Simulation summary

Calculations on H loss from C2H2* to give CHC* and H* on Si-terminated C49-TiSi2(021) (a axis shortest, b axis longest) with optB88-vdW//rev-vdW-DF2 (remark: not checked against measurements) yield a surface reaction energy ΔE, each adsorbate in its own cell of 0.12 eV. Calculations on splitting of Ni(PF3)3* into Ni(PF3)2* + PF3* on the mixed nickel/silicon-terminated NiSi(111) surface with RPBE//rev-vdW-DF2 (remark: this method puts whole depositions too far uphill) yield a surface reaction energy ΔE, each adsorbate in its own cell of -0.45 eV. With optB88-vdW//rev-vdW-DF2, we obtain for the surface reaction chain-C6(ads) → 2 CCC(ads) on Ir(111) (chain-C6: a chain of bare carbon atoms) (remark: not checked against measurements) a surface reaction energy ΔE, each adsorbate in its own cell of 1.04 eV. Calculations on the reaction acac* + HCOOH* → Hacac* + HCOO* on Cu(111) (Hacac: acetylacetone (enol), acac: acetylacetonate) with RPBE//rev-vdW-DF2 (remark: not checked against measurements) yield a surface reaction energy ΔE, each adsorbate in its own cell of -0.59 eV. With r2SCAN+rVV10, we obtain for the reaction [C4H7O2]* + Mo(CO)6 → [C4H7O2]Mo(CO)5* + CO at a full inhibitor layer of butanoic acid (bound by nPrCOOH + OH* → C4H7O2* + H2O; 3.4 per nm²) on amorphous SiO2 with 4.1 OH/nm² (1.45 nm² cell) (remark: not checked against measurements; one patch of a glass that a learned potential made; the slab has a lower form) a reaction energy from the separated reactants to the adsorbed products of 0.33 eV. Calculations on the reaction Si-C + HF → Si-F + H-C of one molecule with one Si-C bond in SiOCN (amorphous, 11 at% H, model formula Si40O40N18C10H14) (at one 1.98 Å bond picked for a low transition state, with the attacked Si bonded to 2 O, 1 N and 1 C, and the leaving C to 2 H and 2 Si at angles of 97°, 109° and 140° to the bond) with rev-vdW-DF2 on r2SCAN+rVV10 geometries (remark: the same calculation in r2SCAN+rVV10 missed its lab check on reaction energies; the glass is a bond-switching model) yield a reaction energy relative to the gas-phase molecule and the pristine glass (negative = exothermic) of -2.85 eV. Calculations on the reaction SiH3CH3* → CH3* + SiH3* on Si-terminated PtSi(011) (axes b < a < c) with rev-vdW-DF2 (remark: not checked against measurements) yield a surface reaction energy ΔE, each adsorbate in its own cell of -1.41 eV. With rev-vdW-DF2, we obtain for the CH3N(CH3)CHCHN(CH3)CH3 + O → CH3N(CH3)CHCN(CH3)CH3 + OH reaction with all species adsorbed on Co(0001) (remark: not checked against measurements) a surface reaction energy ΔE, each adsorbate in its own cell of -0.01 eV. Calculations on MoO2Cl2* → MoOCl2* + O* on the Mo/N-terminated β-Mo2N(001) surface with rev-vdW-DF2 (remark: this method puts whole depositions too far uphill) yield a surface reaction energy ΔE, each adsorbate in its own cell of 1.11 eV. Calculations on Ta(CH3O)3(NH2)_ads → Ta(CH3OH)(CH3O)2(NH)_ads on TaN(10-11) (ε phase, N surface termination) with rev-vdW-DF2 (remark: this method puts whole depositions too far uphill) yield a surface reaction energy ΔE, each adsorbate in its own cell of 0.72 eV. With optB88-vdW//rev-vdW-DF2, we obtain for CCHCCHO(ads) → CCHCCO(ads) + H(ads) on the Ru(10-11) surface (remark: not checked against measurements) a surface reaction energy ΔE, each adsorbate in its own cell of -0.01 eV. With rev-vdW-DF2 on r2SCAN+rVV10 geometries, we obtain for the reaction Si-N + NH3 → Si-NH2 + H-N of one molecule with one Si-N bond in amorphous Si4O5N2 (at one 1.81 Å bond picked for a low transition state, with the attacked Si bonded to 2 O and 2 N, and the leaving N to 3 Si at angles of 86° and 150° to the bond) (remark: the same calculation in r2SCAN+rVV10 missed its lab check on reaction energies; a learned potential made the glass) a reaction energy relative to the gas-phase molecule and the pristine glass (negative = exothermic) of -0.16 eV.